DFT results

Crystal	Symmetry	System	Method	DOS within ~0.4 eV of E_F [states/eV per atom]
RuPd2NiGe2	#115	neutral vacant nickel site, 24 atoms per supercell	GGA-PBE	0.532